According to r2SCAN meta-GGA, Ca5NbN5 (Cm, monoclinic) (remark: signs depend on the cell's orientation) has a r33 (electronic contribution) of 3.92 pm/V, a r53 (electronic contribution) of 2.10 pm/V, a r13 (electronic contribution) of -1.74 pm/V, a r31 (electronic contribution) of 1.80 pm/V, a r51 (electronic contribution) of -1.57 pm/V and a r11 (electronic contribution) of 1.01 pm/V.

At the r2SCAN meta-GGA level, BaGeSi3O9 (P-6c2, hexagonal) (remark: signs depend on the cell's orientation) shows a r22 (electronic contribution) of -0.27 pm/V.

At the r2SCAN meta-GGA level, ZnBeSi2N4 (I-4) (remark: signs depend on the cell's orientation) shows a r13 (electronic contribution) of -0.01 pm/V, a r41 (electronic contribution) of -0.47 pm/V, a r63 (electronic contribution) of -0.47 pm/V and a r51 (electronic contribution) of -0.01 pm/V.

According to r2SCAN meta-GGA, Pb2TiO(SeO3)2ClF (P21) (remark: signs depend on the cell's orientation) has a r22 (electronic contribution) of -0.28 pm/V, a r32 (electronic contribution) of -0.45 pm/V, a r12 (electronic contribution) of -0.01 pm/V, a r52 (electronic contribution) of 0.20 pm/V, a r43 (electronic contribution) of -0.39 pm/V and a r41 (electronic contribution) of 0.15 pm/V.